Computed values

Task: estimate the one-shot HSE06 on r2SCAN+rVV10 orbitals and geometries result for a free-standing (001) slab of monoclinic (P21/c) ZrO2 with 6 cation layers (2×1 cell, bare, doped with 1 N for O and 1 F for O per 54 Å² cell, dopants in the outermost cation layer) (remark: not checked against measurements; the k-mesh can miss a band edge).
Answer: ionisation potential of the dopant-side surface 8.18 eV, ionization potential on the side away from the dopants 8.48 eV, electron affinity E_ea of the film face nearer the dopant atoms 3.07 eV, surface electron affinity on the side of the slab furthest from the dopant atoms 3.37 eV and calculated E_g (counting any surface states) 5.11 eV